Simulation summary

According to DFT-r2SCAN, monoclinic Ag<sub>2</sub>ZnF<sub>8</sub> (silver zinc fluoride) (P2<sub>1</sub>/c, No. 14) has an elastic constant C<sub>46</sub> of 1.5 GPa.

At the r²SCAN shifted to the HSE06 gap level, rhombohedral ordered Mg<sub>2</sub>Sn<sub>0.5</sub>Ge<sub>0.5</sub> (R-3m, No. 166) shows a calculated excess of the optical onset over the energy gap of 1.00 eV, a direct absorption onset at α = 10 μm⁻¹ of 2.24 eV, a direct optical absorption coefficient α at λ = 589 nm of 7.3 per μm and an ideal PCE at 0.5 μm absorber thickness (direct transitions only) of 1.8 %.

At the DFT-r2SCAN level, rhombohedral intermetallic La<sub>3</sub>YNi<sub>8</sub> (R3m, No. 160) shows a N(E<sub>F</sub>) of 0.48 per eV per atom.

At the DFT-r2SCAN level, SrNiRuP2 (I-4m2) shows a ρλ along the worst axis of 29.2 ×10⁻¹⁶ Ω m² and a current spin polarisation P of 9 %.

At the r²SCAN+rVV10 shifted to the HSE06 gap level, monoclinic Sr<sub>4</sub>As<sub>2</sub>O (P2<sub>1</sub>/m, No. 11) shows a static index of refraction (electronic only) of 2.72, an electronic dielectric constant of 7.38, a real part of the complex refractive index at 589 nm of 3.16, a long-wavelength Δn of 0.234, an optical anisotropy Δn (589 nm) of 0.347 and a direct absorption onset at α = 1 μm⁻¹ of 1.33 eV.

According to r²SCAN+rVV10, tetragonal Tl<sub>2</sub>HfI<sub>5</sub>Cl (I4mm, No. 107) has a valence-band hole effective mass within the ab plane of 0.88 m_0 and a hole effective mass along the c axis of 0.58 m_0.

At the DFT-r2SCAN level, orthorhombic CaCoRu<sub>2</sub>B<sub>2</sub> (calcium cobalt ruthenium boride) (Cmmm, No. 65) shows a N(E<sub>F</sub>) of 0.49 per eV per atom.

At the DFT-r2SCAN level, cubic intermetallic CaLaMgIn (F-43m, No. 216) shows a number of electrons in occupied 5p states per In atom of 2.9 and a band center ε_5p − E<sub>F</sub> of occupied In states of -1.50 eV.

At the DFT-r2SCAN level, Li4ICl3 (Pmn21) shows an electron effective mass m<sub>n</sub>* (density of states) of 0.47 m_0, an effective density of states in the conduction band at 300 K of 8.1e+18 cm^-3, a spacing of the two lowest CBs of 1.22 eV, a hole effective mass of 3.4 m_0, a DOS effective mass m*<sub>DOS</sub> (holes) of 4.7 m_0 and an effective density of states for holes at T = 300 K of 2.5e+20 cm^-3.

At the r²SCAN+rVV10 level, tetragonal AgSn<sub>4</sub>Se<sub>5</sub> (silver tin selenide) (I4/m, No. 87) shows an elastic constant C<sub>11</sub> of 99.4 GPa, an elastic constant C<sub>12</sub> of 43.9 GPa, an elastic constant C<sub>13</sub> of 31.2 GPa, an elastic constant C<sub>33</sub> of 133 GPa, an elastic constant C<sub>44</sub> of 14.6 GPa and an elastic constant C<sub>66</sub> of 23.5 GPa.

According to DFT-r2SCAN, tetragonal intermetallic TaVAl<sub>2</sub> (P4/mmm, No. 123) has a ρλ along the worst axis of 32.4 ×10⁻¹⁶ Ω m².

According to r²SCAN+rVV10, hexagonal intermetallic CaIn<sub>2</sub>Bi<sub>2</sub> (P6<sub>3</sub>/mmc, No. 194) has a modulus of rigidity (G) of 20.3 GPa, an elastic modulus of 51.7 GPa, a Poisson ratio of 0.28, a ρ<sub>calc</sub> of 6.77 g cm⁻³, a bulk modulus under hydrostatic loading of 38.4 GPa and a Ranganathan–Ostoja-Starzewski anisotropy index of 0.03.